Simulation summary

ordered W0.75Mo0.25O3 (P4mm, No. 99) (pressurized to 12 GPa) was studied in SevenNet-0 (machine-learned potential), where its volume per atom equals 13.7 Å³/atom.
A two-dimensional crystal of ZrTe2 (zirconium(IV) telluride) (both in-plane lattice constants changed by +1.5%) was studied in rSCAN, where its average DOS within approximately ±0.2 eV of the Fermi level equals 0.246 states/eV per atom.
Within HSEsol, ordered Hf0.25Ti0.75O2 (Pm, No. 6) is found to have a calculated band gap of 4.51 eV.
Within HSE06@PBE, Li2TaNbO6 (C2, No. 5) (-0.5% uniaxial strain parallel to [001]) is found to have a calculated Eg^dir of 5.766 eV.
Within GGA-PBEsol, Cu2CdSnO4 (P-3m1) is found to have a volume per atom of 14.5 Å³/atom.
Within r2SCANh+D4, PaCl4 (protactinium(IV) chloride) (I4_1/amd, No. 141) is found to have a calculated band gap of 1.92 eV.
Within EAM (force field), W3MoFe8 (P3m1) (-1% biaxial strain in the (10-10) plane) is found to have an E_strain of 3.227 meV/atom and a mean biaxial stress (tension positive) of -4.048 GPa.
Heusler TiCo2Mn (Fm-3m) (+1.2% shear strain between [110] and [001]) was studied in LDA, where its calculated band gap equals 0.00 eV.
Within PBE+D3(BJ), TaReS2Se2 (P3m1, No. 156) is found to have an average DOS within approximately ±0.4 eV of the Fermi level of 0.651 states/eV per atom, a degree of spin polarisation around EF of 4.74 % and a highest spin moment of any atom of 0.209 Bohr magnetons.
TiSO5 (Pnma, No. 62) (under biaxial strain of -0.8% in the (001) plane) was studied in GGA-PBEsol (remark: doubtful), where its direction-averaged hole mass mh (harmonic mean) equals 1.475 m_e.
When unstrained ZnO (phase not stated) is measured, the band gap is 3.44 eV (single crystal, 1.2 K, from exciton A series limit, exciton reflection spectra). rock-salt ZnO (Fm-3m) (-1% biaxial strain in the (001) plane) was studied in GGA-PBEsol, where its calculated band gap equals 0.79 eV.
A two-dimensional crystal of SnCdSe2 (uniaxial strain of +3% parallel to the shortest primitive vector, no Poisson relaxation) was studied in HSE06@PBE (remark: doubtful), where its electron affinity χ equals 4.05 eV.